compound, space group, case, theory, calculated bandgap energy [eV]
InGeSb, "R-3m, rhombohedral", -, HSE06, 0.00
Mg2Y2Au2AgZn, "P-4m2, tetragonal", -, HSEsol, 0.00
LiYOSe, R3m, -, r2SCAN+D3(BJ), 2.76
CuAl2AsS2, I-4m2, -, HSE06, 2.02
Mg2Hf2AsP3, Pm, at 3 GPa, r²SCAN, 0.00
TiMnIrSn, "F-43m, cubic", -, r2SCAN+rVV10, 0.51
RhAsSe, "P213, cubic", -, HSE06, 1.56
GeIBr2, "C2/m, monoclinic", at 2 GPa, optB88-vdW, 1.53
HfMnRu2, "P4/mmm, tetragonal", -, HSE06, 0.00
Li3InAg2At6, "P31m, trigonal", -, HSE06, 2.84
InGaB2N4, "I-42m, tetragonal", -1.6% uniaxial strain along [001], HSE06, 3.43
MgZnSSe, "P63mc, hexagonal", at 4 GPa, HSE06, 3.37
Nb2CrMn, "Fm-3m, cubic", +1% uniaxial strain along [001], HSE06, 0.00
La2Zn2AsSbO2, "P4mm, tetragonal", -, r2SCANh, 1.06
CsInBr3, "Imm2, orthorhombic", -4.5% biaxial strain in the (001) plane, r2SCANh, 3.63
Ta2TiNi6Al3, Immm, -, HSE06, 0.00